When an O atom (neighbours In at 2.08 Å (which has 5 O), In at 2.11 Å (5 O), In at 2.27 Å (6 O), In at 2.27 Å (5 O)) in non-crystalline In-Zn oxide of metal composition In:Zn = 5:1 (pristine structure from quench run 2, 1 eV line broadening, absolute energy scale set by the measured peak of ZnO) is calculated with r²SCAN with a full core hole (remark: not checked against measurements; a learned potential made the glass), the O K-edge XAS peak cross-section (1st of 3 peaks) is 1.20 Mb, the O K-edge XAS intensity at the top of peak 2 of 3 (as a cross section) is 0.83 Mb and the maximum cross-section of the 3rd of 3 peaks in the O K-edge absorption spectrum is 0.69 Mb.
We ran r²SCAN with half a core hole on an O atom (neighbours Ga at 1.88 Å (which has 4 O), In at 2.18 Å (5 O), In at 2.25 Å (4 O), In at 2.34 Å (5 O); 2.6 Å from the defect) at an O vacancy (charge 0; the missing O was bonded to 3 In; nearest metals In at 1.9 Å, In at 2.0 Å, In at 2.6 Å, Ga at 2.7 Å and Ga at 3.2 Å) in non-crystalline In–Ga–Zn oxide with [In]:[Ga]:[Zn] = 2:1:3 (broadening = 1 eV, energy calibrated to expt. ZnO peak) (remark: not checked against measurements; a learned potential made the glass) and found that its O K-edge XAS peak cross-section (1st of 5 peaks) is 0.79 Mb, its O K-edge XAS intensity at the top of peak 2 of 5 (as a cross section) is 0.85 Mb, its maximum cross-section of the 3rd of 5 peaks in the O K-edge absorption spectrum is 1.02 Mb, its O K-edge absorption cross section at the 4th of 5 peaks is 0.79 Mb and its O K-edge absorption cross section at the 5th of 5 peaks is 0.45 Mb.
We ran r²SCAN with half a core hole on an O atom (neighbours Zn at 1.98 Å (which has 4 O), Zn at 1.98 Å (5 O), Zn at 2.10 Å (4 O), In at 2.22 Å (5 O)) in non-crystalline In-Zn oxide of metal composition In:Zn = 1:5 (pristine structure from quench run 1, 1 eV line broadening, absolute energy scale set by the measured peak of ZnO) (remark: not checked against measurements; a learned potential made the glass) and found that its O K-edge XAS peak cross-section (1st of 3 peaks) is 1.25 Mb, its O K-edge XAS intensity at the top of peak 2 of 3 (as a cross section) is 0.62 Mb and its maximum cross-section of the 3rd of 3 peaks in the O K-edge absorption spectrum is 0.66 Mb.
When an O atom (of a hydroxyl; neighbours Ga at 1.87 Å (which has 5 O), In at 2.18 Å (6 O); H at 0.984 Å; 0.98 Å from the defect) at interstitial H (charge +1; as a hydroxyl; nearest metals Ga at 2.5 Å, Ga at 2.6 Å, In at 2.7 Å, Ga at 2.7 Å and In at 2.9 Å) in non-crystalline In-Ga oxide of metal composition In:Ga = 1:2 (broadening = 1 eV, energy calibrated to expt. ZnO peak) is calculated with LAK with a full core hole on r²SCAN geometries (remark: not checked against measurements; a learned potential made the glass; includes a lasting rearrangement of the glass), the O K-edge XAS peak cross-section (1st of 4 peaks) is 0.72 Mb, the O K-edge XAS intensity at the top of peak 2 of 4 (as a cross section) is 0.78 Mb, the maximum cross-section of the 3rd of 4 peaks in the O K-edge absorption spectrum is 1.24 Mb and the O K-edge absorption cross section at the 4th of 4 peaks is 0.68 Mb.
We ran r²SCAN with half a core hole on an O atom (neighbours Ga at 1.85 Å (which has 4 O), In at 2.14 Å (5 O), In at 2.18 Å (5 O); 2.61 Å from the defect) at an O vacancy (charge 0; the missing O was bonded to 3 In and 1 Ga; nearest metals In at 1.5 Å, In at 2.4 Å, Ga at 2.5 Å, In at 2.6 Å and In at 2.8 Å) in non-crystalline In-Ga oxide of metal composition In:Ga = 3:1 (broadening = 1 eV, energy calibrated to expt. ZnO peak) (remark: not checked against measurements; a learned potential made the glass; it may ionize in a larger cell; includes a lasting rearrangement of the glass) and found that its O K-edge XAS peak cross-section (1st of 6 peaks) is 1.01 Mb, its O K-edge XAS intensity at the top of peak 2 of 6 (as a cross section) is 0.95 Mb, its maximum cross-section of the 3rd of 6 peaks in the O K-edge absorption spectrum is 0.92 Mb, its O K-edge absorption cross section at the 4th of 6 peaks is 0.85 Mb, its O K-edge absorption cross section at the 5th of 6 peaks is 0.61 Mb and its O K-edge absorption cross section at the 6th of 6 peaks is 0.48 Mb.
We ran LAK with a full core hole on r²SCAN geometries on an O atom (neighbours Ga at 1.89 Å (which has 4 O), Zn at 1.89 Å (3 O), Zn at 2.01 Å (4 O), Zn at 2.06 Å (4 O)) in non-crystalline Ga-Zn oxide of metal composition Ga:Zn = 1:5 (pristine structure from quench run 2, 1 eV line broadening, absolute energy scale set by the measured peak of ZnO) (remark: not checked against measurements; a learned potential made the glass) and found that its O K-edge XAS peak cross-section (1st of 3 peaks) is 1.06 Mb, its O K-edge XAS intensity at the top of peak 2 of 3 (as a cross section) is 1.01 Mb and its maximum cross-section of the 3rd of 3 peaks in the O K-edge absorption spectrum is 0.59 Mb.
When an O atom (neighbours Ga at 1.87 Å (which has 4 O), In at 2.08 Å (5 O), Zn at 2.08 Å (5 O), In at 2.20 Å (6 O)) in non-crystalline In–Ga–Zn oxide with [In]:[Ga]:[Zn] = 3:2:1 (pristine structure from quench run 8, 1 eV line broadening, absolute energy scale set by the measured peak of ZnO) is calculated with r²SCAN with half a core hole (remark: not checked against measurements; a learned potential made the glass), the O K-edge XAS peak cross-section (1st of 4 peaks) is 0.75 Mb, the O K-edge XAS intensity at the top of peak 2 of 4 (as a cross section) is 1.14 Mb, the maximum cross-section of the 3rd of 4 peaks in the O K-edge absorption spectrum is 1.12 Mb and the O K-edge absorption cross section at the 4th of 4 peaks is 0.61 Mb.
When an O atom (neighbours Ga at 1.78 Å (which has 4 O), Ga at 1.79 Å (4 O); 3.26 Å from the defect) at an O vacancy (charge 0; the missing O was bonded to 1 In and 2 Ga; nearest metals Ga at 1.4 Å, In at 2.0 Å, Ga at 2.7 Å, Ga at 2.9 Å and Ga at 3.3 Å) in non-crystalline In-Ga oxide of metal composition In:Ga = 1:5 (broadening = 1 eV, energy calibrated to expt. ZnO peak) is calculated with LAK with a full core hole on r²SCAN geometries (remark: not checked against measurements; a learned potential made the glass), the O K-edge XAS peak cross-section (1st of 3 peaks) is 0.94 Mb, the O K-edge XAS intensity at the top of peak 2 of 3 (as a cross section) is 0.41 Mb and the maximum cross-section of the 3rd of 3 peaks in the O K-edge absorption spectrum is 0.45 Mb.
We ran LAK with a full core hole on r²SCAN geometries on an O atom (neighbours Ga at 1.88 Å (which has 4 O), Ga at 1.93 Å (5 O), Zn at 1.94 Å (4 O)) in non-crystalline Ga-Zn oxide of metal composition Ga:Zn = 2:1 (pristine structure from quench run 6, 1 eV line broadening, absolute energy scale set by the measured peak of ZnO) (remark: not checked against measurements; a learned potential made the glass) and found that its O K-edge XAS peak cross-section (1st of 3 peaks) is 1.20 Mb, its O K-edge XAS intensity at the top of peak 2 of 3 (as a cross section) is 0.67 Mb and its maximum cross-section of the 3rd of 3 peaks in the O K-edge absorption spectrum is 0.84 Mb.
When an O atom (of a hydroxyl; neighbours Zn at 1.95 Å (which has 5 O), In at 2.10 Å (6 O); H at 0.983 Å; 0.98 Å from the defect) at interstitial H (charge +1; as a hydroxyl; nearest metals Zn at 2.3 Å, In at 2.6 Å, Ga at 2.8 Å, Zn at 2.9 Å and Ga at 2.9 Å) in non-crystalline In–Ga–Zn oxide with [In]:[Ga]:[Zn] = 1:3:2 (broadening = 1 eV, energy calibrated to expt. ZnO peak) is calculated with r²SCAN with half a core hole (remark: not checked against measurements; a learned potential made the glass; includes a lasting rearrangement of the glass), the O K-edge XAS peak cross-section (1st of 2 peaks) is 0.84 Mb and the O K-edge XAS intensity at the top of peak 2 of 2 (as a cross section) is 1.51 Mb.
When an O atom (neighbours Ga at 1.89 Å (which has 5 O), Ga at 2.00 Å (5 O), In at 2.18 Å (7 O), In at 2.29 Å (6 O)) in non-crystalline In-Ga oxide of metal composition In:Ga = 1:1 (pristine structure from quench run 8, 1 eV line broadening, absolute energy scale set by the measured peak of ZnO) is calculated with r²SCAN with half a core hole (remark: not checked against measurements; a learned potential made the glass), the O K-edge XAS peak cross-section (1st of 2 peaks) is 1.14 Mb and the O K-edge XAS intensity at the top of peak 2 of 2 (as a cross section) is 1.20 Mb.
When an O atom (neighbours Zn at 1.99 Å (which has 4 O), In at 2.04 Å (4 O), In at 2.10 Å (5 O); 2.31 Å from the defect) at an O vacancy (charge +2; the missing O was bonded to 2 In, 1 Ga and 1 Zn; nearest metals In at 2.3 Å, Zn at 2.4 Å, In at 2.4 Å, Ga at 2.7 Å and Zn at 3.2 Å) in amorphous InGaZnO4 generated with a cooling rate of 3 K/ps (broadening = 1 eV, energy calibrated to expt. ZnO peak) is calculated with r²SCAN with a full core hole (remark: not checked against measurements; a learned potential made the glass), the O K-edge XAS peak cross-section (1st of 5 peaks) is 0.31 Mb, the O K-edge XAS intensity at the top of peak 2 of 5 (as a cross section) is 1.00 Mb, the maximum cross-section of the 3rd of 5 peaks in the O K-edge absorption spectrum is 0.77 Mb, the O K-edge absorption cross section at the 4th of 5 peaks is 0.42 Mb and the O K-edge absorption cross section at the 5th of 5 peaks is 0.38 Mb.
We ran LAK with a full core hole on r²SCAN geometries on an O atom (neighbours Zn at 1.97 Å (which has 4 O), Zn at 2.01 Å (4 O), In at 2.15 Å (6 O), Zn at 2.20 Å (4 O); 3.18 Å from the defect) at an O vacancy (charge 0; the missing O was bonded to 2 In and 2 Zn; nearest metals In at 1.7 Å, Zn at 2.1 Å, Zn at 2.4 Å, In at 2.6 Å and Zn at 3.2 Å) in non-crystalline In-Zn oxide of metal composition In:Zn = 1:2 (broadening = 1 eV, energy calibrated to expt. ZnO peak) (remark: not checked against measurements; a learned potential made the glass; it may ionize in a larger cell) and found that its O K-edge XAS peak cross-section (1st of 4 peaks) is 0.94 Mb, its O K-edge XAS intensity at the top of peak 2 of 4 (as a cross section) is 0.63 Mb, its maximum cross-section of the 3rd of 4 peaks in the O K-edge absorption spectrum is 0.78 Mb and its O K-edge absorption cross section at the 4th of 4 peaks is 0.44 Mb.
When the mean spectrum of 64 random O atoms in non-crystalline In–Ga–Zn oxide with [In]:[Ga]:[Zn] = 2:2:1 (non-defective, convolved with a 1 eV broadening function, energies calibrated using the peak observed for ZnO) is calculated with r²SCAN with a full core hole (remark: not checked against measurements; a learned potential made the glass), the O K-edge XAS cross section at the maximum of the sole peak is 0.94 Mb.
We ran LAK with a full core hole on r²SCAN geometries on an O atom (neighbours In at 2.09 Å (which has 5 O), In at 2.15 Å (7 O), Zn at 2.17 Å (5 O), In at 2.18 Å (5 O)) in non-crystalline In–Ga–Zn oxide with [In]:[Ga]:[Zn] = 3:1:2 (pristine structure from quench run 7, 1 eV line broadening, absolute energy scale set by the measured peak of ZnO) (remark: not checked against measurements; a learned potential made the glass) and found that its O K-edge XAS peak cross-section (1st of 3 peaks) is 1.22 Mb, its O K-edge XAS intensity at the top of peak 2 of 3 (as a cross section) is 0.63 Mb and its maximum cross-section of the 3rd of 3 peaks in the O K-edge absorption spectrum is 0.79 Mb.
When an O atom (neighbours Ga at 1.90 Å (which has 4 O), Zn at 2.01 Å (4 O), In at 2.08 Å (5 O), Zn at 2.18 Å (5 O)) in non-crystalline In–Ga–Zn oxide with [In]:[Ga]:[Zn] = 5:1:6 (pristine structure from quench run 5, 1 eV line broadening, absolute energy scale set by the measured peak of ZnO) is calculated with LAK with a full core hole on r²SCAN geometries (remark: not checked against measurements; a learned potential made the glass), the O K-edge XAS peak cross-section (1st of 2 peaks) is 1.12 Mb and the O K-edge XAS intensity at the top of peak 2 of 2 (as a cross section) is 0.58 Mb.
When an O atom (neighbours Zn at 2.01 Å (which has 4 O), In at 2.03 Å (4 O), In at 2.10 Å (5 O)) in non-crystalline In–Ga–Zn oxide with [In]:[Ga]:[Zn] = 2:1:2 (pristine structure from quench run 6, 1 eV line broadening, absolute energy scale set by the measured peak of ZnO) is calculated with r²SCAN with a full core hole (remark: not checked against measurements; a learned potential made the glass), the O K-edge XAS peak cross-section (1st of 4 peaks) is 0.90 Mb, the O K-edge XAS intensity at the top of peak 2 of 4 (as a cross section) is 0.80 Mb, the maximum cross-section of the 3rd of 4 peaks in the O K-edge absorption spectrum is 0.43 Mb and the O K-edge absorption cross section at the 4th of 4 peaks is 0.48 Mb.
We ran LAK with a full core hole on r²SCAN geometries on an O atom (of a hydroxyl; neighbours Ga at 2.02 Å (which has 5 O), Ga at 2.06 Å (5 O), Zn at 2.06 Å (5 O); H at 0.985 Å; 0.98 Å from the defect) at interstitial H (charge +1; as a hydroxyl; nearest metals Ga at 2.6 Å, Zn at 2.6 Å, Ga at 2.6 Å, Ga at 2.9 Å and Ga at 3.3 Å) in non-crystalline In–Ga–Zn oxide with [In]:[Ga]:[Zn] = 2:3:1 (broadening = 1 eV, energy calibrated to expt. ZnO peak) (remark: not checked against measurements; a learned potential made the glass) and found that its O K-edge XAS peak cross-section (1st of 3 peaks) is 1.39 Mb, its O K-edge XAS intensity at the top of peak 2 of 3 (as a cross section) is 1.10 Mb and its maximum cross-section of the 3rd of 3 peaks in the O K-edge absorption spectrum is 0.79 Mb.
When an O atom (neighbours Zn at 1.90 Å (which has 4 O), Zn at 1.94 Å (4 O), In at 2.11 Å (5 O), Zn at 2.44 Å (5 O)) in amorphous In-Zn oxide (In:Zn = 1:3) (defect-free, quenched sample 7, 1 eV broadening, energy scale calibrated to ZnO's measured peak) is calculated with r²SCAN with a full core hole (remark: not checked against measurements; a learned potential made the glass), the O K-edge XAS peak cross-section (1st of 3 peaks) is 0.96 Mb, the O K-edge XAS intensity at the top of peak 2 of 3 (as a cross section) is 0.91 Mb and the maximum cross-section of the 3rd of 3 peaks in the O K-edge absorption spectrum is 0.42 Mb.
When an O atom (neighbours Ga at 1.94 Å (which has 4 O), Zn at 2.06 Å (4 O), In at 2.20 Å (5 O), In at 2.40 Å (5 O); 2.63 Å from the defect) at an O vacancy (charge +2; the missing O was bonded to 3 In; nearest metals In at 2.2 Å, In at 2.5 Å, In at 3.1 Å, Ga at 3.5 Å and In at 3.5 Å) in non-crystalline In–Ga–Zn oxide with [In]:[Ga]:[Zn] = 3:1:1 (broadening = 1 eV, energy calibrated to expt. ZnO peak) is calculated with r²SCAN with a full core hole (remark: not checked against measurements; a learned potential made the glass), the O K-edge XAS peak cross-section (1st of 2 peaks) is 1.03 Mb and the O K-edge XAS intensity at the top of peak 2 of 2 (as a cross section) is 0.67 Mb.
When an O atom (neighbours Ga at 1.79 Å (which has 4 O), Ga at 1.80 Å (4 O)) in amorphous Ga-Zn oxide (Ga:Zn = 1:1) (defect-free, quenched sample 8, rearranged to a lower form, 1 eV broadening, energy scale calibrated to ZnO's measured peak) is calculated with r²SCAN with half a core hole (remark: not checked against measurements; a learned potential made the glass), the O K-edge XAS peak cross-section (1st of 4 peaks) is 0.76 Mb, the O K-edge XAS intensity at the top of peak 2 of 4 (as a cross section) is 1.01 Mb, the maximum cross-section of the 3rd of 4 peaks in the O K-edge absorption spectrum is 0.44 Mb and the O K-edge absorption cross section at the 4th of 4 peaks is 0.48 Mb.
When an O atom (neighbours Zn at 1.96 Å (which has 4 O), Zn at 2.00 Å (4 O), In at 2.13 Å (5 O), In at 2.19 Å (5 O)) in non-crystalline In–Ga–Zn oxide with [In]:[Ga]:[Zn] = 1:1:4 (pristine structure from quench run 5, 1 eV line broadening, absolute energy scale set by the measured peak of ZnO) is calculated with r²SCAN with half a core hole (remark: not checked against measurements; a learned potential made the glass), the O K-edge XAS peak cross-section (1st of 3 peaks) is 0.88 Mb, the O K-edge XAS intensity at the top of peak 2 of 3 (as a cross section) is 1.02 Mb and the maximum cross-section of the 3rd of 3 peaks in the O K-edge absorption spectrum is 0.39 Mb.
When an O atom (neighbours Zn at 2.05 Å (which has 4 O), In at 2.05 Å (5 O), Zn at 2.07 Å (4 O), In at 2.28 Å (5 O); 2.5 Å from the defect) at an O vacancy (charge +2; the missing O was bonded to 1 In and 3 Zn; nearest metals Zn at 2.0 Å, Zn at 2.0 Å, Zn at 2.3 Å, In at 2.7 Å and In at 3.3 Å) in amorphous In-Zn oxide (In:Zn = 2:1) (1 eV broadening, energy scale calibrated to ZnO's measured peak) is calculated with r²SCAN with half a core hole (remark: not checked against measurements; a learned potential made the glass), the O K-edge XAS peak cross-section (1st of 4 peaks) is 0.90 Mb, the O K-edge XAS intensity at the top of peak 2 of 4 (as a cross section) is 0.97 Mb, the maximum cross-section of the 3rd of 4 peaks in the O K-edge absorption spectrum is 0.95 Mb and the O K-edge absorption cross section at the 4th of 4 peaks is 0.54 Mb.
We ran r²SCAN with a full core hole on an O atom (neighbours Ga at 1.88 Å (which has 3 O), In at 2.05 Å (5 O), In at 2.18 Å (6 O); 2.96 Å from the defect) at an O vacancy (charge 0; the missing O was bonded to 1 In, 1 Ga and 1 Zn; nearest metals Ga at 1.4 Å, Zn at 1.6 Å, In at 2.1 Å, Zn at 3.3 Å and Zn at 3.4 Å) in non-crystalline In–Ga–Zn oxide with [In]:[Ga]:[Zn] = 5:1:3 (broadening = 1 eV, energy calibrated to expt. ZnO peak) (remark: not checked against measurements; a learned potential made the glass) and found that its O K-edge XAS peak cross-section (1st of 3 peaks) is 0.87 Mb, its O K-edge XAS intensity at the top of peak 2 of 3 (as a cross section) is 0.90 Mb and its maximum cross-section of the 3rd of 3 peaks in the O K-edge absorption spectrum is 0.31 Mb.